Computed values

Sn6Bi3Sb (R3m), start: r²SCAN
functional: G0W0@r2SCAN
inelastic lifetime τ of 2 eV electrons in the G0W0 approximation: 8.6 fs
electron inelastic mean free path λ at 2 eV in the G0W0 approximation: 11.3 nm
G0W0 hole lifetime at 2 eV: 7.0 fs
inelastic scattering length of holes at 2 eV in the G0W0 approximation: 6.4 nm
electron inelastic mean free path λ at 5 eV in the G0W0 approximation: 2.9 nm

δ-AuSn (P6_3/mmc, no. 194), (10-11) face
functional: r²SCAN
E_vac − EF: 4.52 eV

Hf4N3Se2 (R-3m, no. 166)
functional: r²SCAN
formation energy: -1.68 eV/atom

Mg2MnAu3Sb3 (P2_1/c, no. 14)
functional: r²SCAN
formation energy: -0.25 eV/atom

Ca2MgGe2 (P4/mbm, no. 127)
functional: r²SCAN
crystal density: 3.45 g cm⁻³
energy above the lowest-energy combination of other phases: 88 meV atom⁻¹
cohesion energy: 3.34 eV/atom
N(EF): 0.40 per eV per atom

Sc4Pt4Sb3Te (P-43m), (110) surface
functional: r²SCAN
surface energy γ: 1.03 J/m^2

Al2TiO5 (P-1, no. 2)
functional: r²SCAN
formation energy: -3.27 eV/atom
experimental value: Al2TiO5 (Cmcm): formation enthalpy -2625.5 kJ/mol, or -3.4014 eV/atom (298 K)

Ba2HgS3 (Pnma, no. 62)
functional: r²SCAN
V/N: 28.5 A^3/atom